{"formula": "FeGaB", "sg": "Cmcm, No. 63", "xc": "r²SCAN", "mass per unit volume [g/cm^3]": 7.35, "energy above the convex hull of competing phases [meV/atom]": 178, "cohesive energy [eV atom⁻¹]": 4.56, "N(EF) [per eV per atom]": 0.25}
{"formula": "Fe14O21·3H2O", "sg": "C2", "xc": "r2SCAN+U+rVV10", "V/N [Å3/atom]": 9.3}
{"formula": "Mg₈VO₉", "sg": "P3̄m1, No. 164", "xc": "r²SCAN", "net spin moment [μB/atom]": 0.00}
{"formula": "Mn₇As₃", "sg": "Cmcm, No. 63", "xc": "r2SCAN+rVV10", "net spin moment [μB/atom]": 0.00}
{"formula": "Ni2V2O7", "sg": "P21/c", "xc": "r2SCAN+DMFT at 600 K", "magnetic-ion contribution to the states at the poorer edge of the DMFT gap (0 if there is no gap or a wide band sets it) [%]": 4}
{"formula": "Sc₂ZrFe", "sg": "Cmcm, No. 63", "xc": "GGA-PBEsol", "rigidity modulus [GPa]": 30, "elastic modulus [GPa]": 79}
{"formula": "K3VO4", "sg": "I-42m", "xc": "G0W0 with the Bethe-Salpeter equation (from r2SCAN)", "remark": "estimated for the indirect exciton, with the direct one at 3.94 eV", "calculated optical gap E_opt from G_0W_0 plus the Bethe-Salpeter equation [eV]": 3.72}
{"formula": "LuFe₄P₂", "sg": "P4₂/mnm, No. 136", "xc": "r²SCAN", "V/N [Å3/atom]": 13.5}